| compound | symmetry | case | theory | remark | result | observed |
|---|---|---|---|---|---|---|
| Na3BN2 | P21/c, #14 | neutral boron self-interstitial (B_i), supercell of 24 atoms | mBJ | doubtful | calculated width of the largest electronic gap close to EF 2.029 eV | - |
| hexagonal FeGe | P6/mmm, #191 | (10-10)-oriented surface, film 15.8 angstroms in thickness | DFT-PBE | - | density of states within about 0.2 eV of the Fermi energy 0.786 states/eV per atom; spin polarisation in the vicinity of the Fermi level -36.92 %; maximum spin magnetic moment on a single atom 1.865 μB | - |
| TaFeO4 | P21/c, #14 | (001)-oriented surface, film 5.1 angstroms in thickness | DFT-PBEsol | not the ground state | electron affinity 5.80 eV | - |
| AlN | Fm-3m, #225 | - | DFT-PBE | - | speed of sound (longitudinal, polycrystalline) 11.54 km s⁻¹; S-wave velocity of the polycrystalline material 7.285 km s⁻¹; Debye characteristic temperature from elastic data 1171 K | AlN (wurtzite, P63mc): longitudinal speed of sound = 10127 m/s, transverse speed of sound = 6333 m/s, Debye temperature = 950 K (0 K, calorimetric) |